Simulation summary

According to scalar-relativistic r2SCAN, an isolated He⁰–Ag⁰ atom pair (lowest electronic state found, the interaction energy over the bare nuclei's repulsion) (remark: not checked against measurements) has a screening function (0.7 Å apart) of 0.0366, a screening function (0.8 Å apart) of 0.0260, a screening function (0.9 Å apart) of 0.0184, a screening function (1 Å apart) of 0.0130, a screening function (1.1 Å apart) of 0.00908 and a screening function (1.2 Å apart) of 0.00636.